First-principles data

* PbAt2 [C2/m, #12], Br-on-At substitution (Br_{At}), site fraction 1/24: PET-MAD-S 1.6 (machine-learned potential) (remark: doubtful: it includes the strain energy of another functional's geometry) substitution energy E_sub -0.6 eV
* AlIn5P4Sb2 [P1, #1], As-on-P substitution (As_{P}) (site 2 of 4), site fraction 1/8: vdW-DF-C09 (remark: doubtful: it includes the strain energy of another functional's geometry) substitution energy E_sub 0.0 eV
* Pt3TiS8 [P-3m1, #164], Bi-on-Pt substitution (Bi_{Pt}) (site 1 of 2), site fraction 1/12: r2SCAN+D3(BJ) substitution energy E_sub 1.7 eV
* Zr2Hf2C3 [P-1, #2], N-on-C substitution (N_{C}) (next to 3 Hf and 3 Zr), site fraction 1/12: LDA (remark: doubtful: it includes the strain energy of another functional's geometry) substitution energy E_sub -3.0 eV
* PtYCa2Sr [P2/m, #10], K-on-Sr substitution (K_{Sr}), site fraction 1/6: HSE06 substitution energy E_sub 0.4 eV
* NbLiO2 [P6_3/mmc, #194], Sn-on-Nb substitution (Sn_{Nb}), site fraction 1/8: MACE-MPA-0 (machine-learned potential) substitution energy E_sub 4.2 eV
* Al2In2NP3 [Pmm2, #25], As-on-P substitution (As_{P}) (site 1 of 2), site fraction 1/12: HSE06 (remark: doubtful: it includes the strain energy of another functional's geometry) substitution energy E_sub 0.2 eV
* GaIrBa2N [P4/mmm, #123], Sr-on-Ba substitution (Sr_{Ba}), site fraction 1/12: r2SCAN+SOC substitution energy E_sub 0.0 eV
* HgCu2SiS2Se2 [Fmm2, #42], Fe-on-Si substitution (Fe_{Si}), site fraction 1/4: PET-OMat-S (machine-learned potential) substitution energy E_sub 1.0 eV
* CuLaCaTe3 [Cmcm, #63], Hg-on-Cu substitution (Hg_{Cu}), site fraction 1/6: MACE-MPA-0 (machine-learned potential) substitution energy E_sub 0.9 eV
* MoZrSeTe3 [P3m1, #156], I-on-Te substitution (I_{Te}) (site 3 of 3), site fraction 1/12: optB88-vdW substitution energy E_sub -0.8 eV
* Zr7As4 [P-1, #2], Pb-on-As substitution (Pb_{As}) (site 4 of 4), site fraction 1/16: LDA (remark: doubtful: it includes the strain energy of another functional's geometry) substitution energy E_sub 2.5 eV
* Ru3WTi4 [P4/mmm, #123], Mn-on-Ti substitution (Mn_{Ti}) (8-fold site), site fraction 1/16: PET-OMat-S (machine-learned potential) substitution energy E_sub 1.6 eV
* 8H-ZnS [P63mc], Bi substituting for S (site 1 of 4), 1 in 32: SevenNet-l3i5 (machine-learned potential) substitution energy E_sub 3.5 eV
* FeBi2O6 [P42/mnm], Ti substituting for Bi, 1 in 8: AM05 (remark: doubtful: it includes the strain energy of another functional's geometry) substitution energy E_sub -6.7 eV
* ZnPd4Sr2P3 [P-4m2, #115], Cd-on-Pd substitution (Cd_{Pd}) (site 1 of 3), site fraction 1/16: HSE06 substitution energy E_sub 0.9 eV